First-principles data

Task: estimate the HSE06 (relaxed in HSE06) result for V_O + 1H defect complex in low-density a-InGaZnO₄, ρ = 5.53 g cm⁻³ (avg. over sites) (remark: a learned potential made the glass; not checked against measurements; the RPA puts such levels lower in energy; some of its traps are shallow in r2SCAN, and may ionise in a larger cell).
Answer: transition level below conduction band (+1/-1) -0.44 eV and transition level below conduction band (+1/-1, after any downhill hop at each charge) -0.56 eV

Q: What does transition-state theory on optB88-vdW//r²SCAN+rVV10 give for the reaction N-H* + SiH3Me → N-SiH2Me* + H2 (SiH3Me = methylsilane) on amorphous Si₂N₂O (1.7 NH₂/nm², 3.4 OH/nm², 3.4 NH/nm²) (cell footprint 1.18 nm², gas pressure set to 10 Pa) (remark: r2SCAN+rVV10 missed its lab check on sticking probabilities; its edge-sharing tetrahedra may be unusually reactive; one patch of a glass that a learned potential made; the slab has a lower form; with estimated vibrations)?
A: The log10 of the rate constant of the reaction from the adsorbed state in s⁻¹ (250 °C) is -3.1.